Calculated properties

Crystal & Symmetry & System & Functional & Result \\
\hline
K4H3F & I4/mmm & - & RPA@r²SCAN & heat of formation -0.95 eV atom⁻¹ \\
Fr2TlInBr6 & No. 225 & - & r²SCAN+SOC & heat of formation -1.54 eV atom⁻¹ \\
strontium hafnate & No. 161 & with the lattice vectors of SrTiO3 & HSE06+BSE & index of refraction n at a wavelength of 589 nm accounting for electron-hole attraction 2.071 \\
ordered WNbGe1.5Si2.5 & No. 99 & - & HSEsol & calculated Eg 0.00 eV \\